First-principles data

crystal; space group; theory; 4d-projected electron count per Zr site in the occupied bands; occupied Zr 4d band centre relative to the VBM [eV]; 4s-projected electron count per Ge site in the occupied bands; occupied Ge 4s band centre relative to the VBM [eV]; 4p-projected electron count per Ge site in the occupied bands; occupied Ge 4p band centre relative to the VBM [eV]
CaZrGe2O7; C2; r2SCAN; 1.7; -2.85; 0.5; -6.76; 1.0; -3.67